Calculated properties

Within r2SCAN+U, F4FeZn [Cmmm, No. 65] is found to have a Zn-projected ⟨ωph⟩ of 187 1/cm, a Fe-projected ⟨ωph⟩ of 220 1/cm and a F-projected ⟨ωph⟩ of 283 1/cm.

Within r2SCAN+rVV10, Ba2MnS3 [Pnma] is found to have a Ba-projected ⟨ωph⟩ of 92 1/cm, a Mn-projected ⟨ωph⟩ of 170 1/cm and a S-projected ⟨ωph⟩ of 206 1/cm.

Within r2SCAN+rVV10, Ag2HgSiTe4 [I-42m] is found to have an Ag-projected ⟨ωph⟩ of 82 1/cm, a Hg-projected ⟨ωph⟩ of 54 1/cm, a Si-projected ⟨ωph⟩ of 306 1/cm and a Te-projected ⟨ωph⟩ of 109 1/cm.

distrontium iridium tetroxide (Sr2IrO4) [I4_1/acd, No. 142] was studied in r2SCAN, where its Sr-projected ⟨ωph⟩ equals 133 1/cm, its Ir-projected ⟨ωph⟩ equals 182 1/cm and its O-projected ⟨ωph⟩ equals 374 1/cm.

Within r2SCAN+U, O8Rb2V3 [P4bm, No. 100] is found to have a Rb-projected ⟨ωph⟩ of 73 1/cm, a V-projected ⟨ωph⟩ of 391 1/cm and an O-projected ⟨ωph⟩ of 422 1/cm.

orthorhombic sodium tetrafluoroborate was studied in r2SCAN, where its Na-projected ⟨ωph⟩ equals 170 1/cm, its B-projected ⟨ωph⟩ equals 917 1/cm and its F-projected ⟨ωph⟩ equals 350 1/cm.

Within r2SCAN, AlO3Sn [P-31m, No. 162] is found to have an Al-projected ⟨ωph⟩ of 425 1/cm, a Sn-projected ⟨ωph⟩ of 188 1/cm and an O-projected ⟨ωph⟩ of 492 1/cm.

nickel digermanide (NiGe2) [Cmce, No. 64] was studied in r2SCAN, where its Ni-projected ⟨ωph⟩ equals 170 1/cm and its Ge-projected ⟨ωph⟩ equals 154 1/cm.

Within r2SCAN, SrRh2(P2O7)2 [P-1] is found to have a Sr-projected ⟨ωph⟩ of 112 1/cm, a Rh-projected ⟨ωph⟩ of 258 1/cm, a P-projected ⟨ωph⟩ of 636 1/cm and an O-projected ⟨ωph⟩ of 535 1/cm.

As2BaMg2O8 [R-3, No. 148] was studied in r2SCAN, where its Ba-projected ⟨ωph⟩ equals 76 1/cm, its Mg-projected ⟨ωph⟩ equals 339 1/cm, its As-projected ⟨ωph⟩ equals 335 1/cm and its O-projected ⟨ωph⟩ equals 467 1/cm.

Within r2SCAN+U, MnO5Se2 [C2/c, No. 15] is found to have a Mn-projected ⟨ωph⟩ of 180 1/cm, a Se-projected ⟨ωph⟩ of 245 1/cm and an O-projected ⟨ωph⟩ of 405 1/cm.

La2Ti2O7 [C2/m] was studied in r2SCAN, where its La-projected ⟨ωph⟩ equals 132 1/cm, its Ti-projected ⟨ωph⟩ equals 375 1/cm and its O-projected ⟨ωph⟩ equals 384 1/cm.

AgPdInO4 [Imma] was studied in r2SCAN, where its Ag-projected ⟨ωph⟩ equals 92 1/cm, its Pd-projected ⟨ωph⟩ equals 257 1/cm, its In-projected ⟨ωph⟩ equals 166 1/cm and its O-projected ⟨ωph⟩ equals 444 1/cm.

Within r2SCAN+rVV10, ordered CdSnSb1.5As0.5 [C2, No. 5] is found to have a mean phonon frequency of 121 1/cm, a Debye temperature from the first moment of the phonon density of states of 231 K, a width of the widest forbidden frequency range between phonon bands of 10 1/cm, a zero-point energy correction of 22.4 meV atom⁻¹ and an isochoric specific heat capacity (298 K) of 0.213 kJ/(kg K).

Within r2SCAN, BO9Tb3W [P6_3, No. 173] is found to have a Tb-projected ⟨ωph⟩ of 136 1/cm, a W-projected ⟨ωph⟩ of 203 1/cm, a B-projected ⟨ωph⟩ of 922 1/cm and an O-projected ⟨ωph⟩ of 468 1/cm.

Within r2SCAN+U, B2NiO6V [P-1, No. 2] is found to have a Ni-projected ⟨ωph⟩ of 216 1/cm, a V-projected ⟨ωph⟩ of 319 1/cm, a B-projected ⟨ωph⟩ of 875 1/cm and an O-projected ⟨ωph⟩ of 530 1/cm.

Ag2SeSnTe2 [Cmc2_1, No. 36] was studied in r2SCAN+rVV10, where its Ag-projected ⟨ωph⟩ equals 76 1/cm, its Sn-projected ⟨ωph⟩ equals 127 1/cm, its Te-projected ⟨ωph⟩ equals 105 1/cm and its Se-projected ⟨ωph⟩ equals 135 1/cm.

Within r2SCAN, langasite (La3Ga5SiO14) [P3, No. 143] is found to have a La-projected ⟨ωph⟩ of 130 1/cm, a Ga-projected ⟨ωph⟩ of 241 1/cm, a Si-projected ⟨ωph⟩ of 587 1/cm and an O-projected ⟨ωph⟩ of 445 1/cm.

Ba3MnS5 [I4/mcm, No. 140] was studied in r2SCAN+rVV10, where its mean phonon frequency equals 163 1/cm, its Debye temperature from the first moment of the phonon density of states equals 313 K, its width of the widest forbidden frequency range between phonon bands equals 115 1/cm, its zero-point energy correction equals 30.4 meV atom⁻¹ and its isochoric specific heat capacity (298 K) equals 0.334 kJ/(kg K).

CrMnO12V4 [P1, No. 1] was studied in r2SCAN+U, where its Mn-projected ⟨ωph⟩ equals 190 1/cm, its Cr-projected ⟨ωph⟩ equals 280 1/cm, its V-projected ⟨ωph⟩ equals 383 1/cm and its O-projected ⟨ωph⟩ equals 419 1/cm.

chalcopyrite copper gallium telluride was studied in r2SCAN+rVV10, where its Cu-projected ⟨ωph⟩ equals 131 1/cm, its Ga-projected ⟨ωph⟩ equals 163 1/cm and its Te-projected ⟨ωph⟩ equals 121 1/cm.

Measurements on Cu2GeS3 (Cc) find a Debye temperature of 254 K (300 K). Within r2SCAN, copper germanium sulfide (Cu2GeS3) [Imm2, No. 44] is found to have a mean phonon frequency of 206 1/cm, a Debye temperature from the first moment of the phonon density of states of 395 K, a width of the widest forbidden frequency range between phonon bands of 54 1/cm, a zero-point energy correction of 38.3 meV atom⁻¹ and an isochoric specific heat capacity (298 K) of 0.458 kJ/(kg K).

Within r2SCAN, H5K3Pd [P4/mbm, No. 127] is found to have a K-projected ⟨ωph⟩ of 104 1/cm, a Pd-projected ⟨ωph⟩ of 107 1/cm and a H-projected ⟨ωph⟩ of 908 1/cm.

Within r2SCAN, Li2SiO3 [Cmc21] is found to have a Li-projected ⟨ωph⟩ of 417 1/cm, a Si-projected ⟨ωph⟩ of 586 1/cm and an O-projected ⟨ωph⟩ of 504 1/cm.